DFT results

harmonic transition-state theory on rev-vdW-DF2 gives *CH3NCCH + *O → *CH2NCCH + *OH on Ru(10-11) (remark: this method missed its lab check on barriers) a log10 of the forward rate constant in site⁻¹ s⁻¹ at 200 °C and unit coverages of -3.4, a log10 of the forward rate constant in site⁻¹ s⁻¹ at 300 °C and unit coverages of -0.7, a log10 of the forward rate constant in site⁻¹ s⁻¹ at 400 °C and unit coverages of 1.3 and a log10 of the reverse rate coefficient in s⁻¹ per surface site at 300 °C, for unit coverages of the reacting species of 4.7.